Computed values

At the RPBE on r²SCAN geometries level, the Fe interstitial in TaTiN2 in I41/amd, tetragonal (alloy with ordered site occupancies) (remark: not checked against measurements) shows an E_sol(Fe) vs. bulk Fe of 5.47 eV. According to RPBE on rescaled r²SCAN geometries, N bound to the P vacancy in molybdenum phosphide (MoP) in P-6m2, hexagonal (N adjacent to 6 Mo, relative to the defect-free crystal and gas-phase N2, pure P as reservoir for the removed P) (remark: not checked against measurements) has a solution energy without ZPE correction of 2.41 eV and a heat of solution with the ZPE correction calculated in r2SCAN of 2.40 eV. According to r²SCAN+rVV10, one NO molecule in low-density SiO2 glass (at the minimum-energy site of one simulation cell, centre 3.27 Å from the closest atom of the guest-free glass, closest contact N···O = 3.06 Å) (remark: not checked against measurements; the glass is a bond-switching model; the search can miss sites where the gas takes an electron or reacts) has a dissolution energy (referenced to the free gas, negative if favorable) of -0.34 eV and a zero-point energy correction to the solution energy of 0.02 eV. At the optB86b-vdW on r²SCAN geometries level, Sn on Si's site in RhSi in Pnma (rich limits set by the pure elements or spontaneous vacancies, ignoring other compounds) (remark: not checked against measurements) shows a solution energy of Sn under Rh-rich conditions, relative to bulk Sn of -0.20 eV and a solution energy of Sn under Si-rich conditions, relative to bulk Sn of 1.37 eV. According to RPBE on r²SCAN geometries, substitutional Y on the W site in tungsten mononitride (WN) in Pm-3m, cubic (element-rich limits at μi = μi(pure element) or where a vacancy formation energy reaches zero, other compounds neglected) (remark: not checked against measurements) has a solution energy of Y under W-rich conditions, relative to bulk Y of 1.10 eV and a solution energy of Y under N-rich conditions, relative to bulk Y of 0.63 eV. At the RPBE on r²SCAN geometries level, substitutional Ca on the Ni site in Al3Ni2 in P-3m1, trigonal (remark: not checked against measurements) shows a solution energy of Ca relative to bulk Ca and bulk Ni of 4.46 eV. According to RPBE on r²SCAN geometries, substitutional Rh on the Ir site in iridium oxide (IrO2) in P42/mnm, tetragonal (element-rich limits at μi = μi(pure element) or where a vacancy formation energy reaches zero, other compounds neglected) (remark: not checked against measurements) has a solution energy of Rh under Ir-rich conditions, relative to bulk Rh of -0.23 eV and a solution energy of Rh under O-rich conditions, relative to bulk Rh of -2.05 eV. According to HSE06 on r²SCAN geometries, Mo_i in amorphous Al3O3N (+2 charge state, Fermi level at the middle of the gap, averaged over supercells using the most stable site in each) (remark: not checked against measurements; a learned potential made the glass) has a solution energy relative to a free Mo atom of -2.59 eV. At the PBEsol on rescaled r²SCAN geometries level, the S interstitial in tungsten (W) in Pm-3n, cubic (ground-state site, S–W coordination number 5, sulfur uptake from H2S with H2 evolution) (remark: not checked against measurements) shows a solution energy without ZPE correction of 3.74 eV and a heat of solution with the ZPE correction calculated in r2SCAN of 3.69 eV. At the r²SCAN+rVV10 on rescaled r²SCAN geometries level, the F interstitial in nickel disilicide (NiSi2) in Fm-3m, cubic (most favorable position, F surrounded by 8 Si and 6 Ni atoms, with respect to F in gaseous F2) (remark: not checked against measurements) shows a solution energy without ZPE correction of -0.43 eV and a heat of solution with the ZPE correction calculated in r2SCAN of -0.42 eV. At the DFT (r2SCAN) level, interstitial Ga in Ti2AlN in P63/mmc (remark: not checked against measurements) shows an E_sol(Ga) vs. bulk Ga of 1.56 eV. According to DFT (r2SCAN), La_i in amorphous Ru50Zr50 (optimized from starting points in the largest free-volume pockets, avg. over sites) (remark: not checked against measurements; a learned potential made the glass) has an E_sol vs. bulk La of 1.29 eV and a solution energy at the saddle point of the lowest-barrier hop, relative to bulk La of 2.63 eV.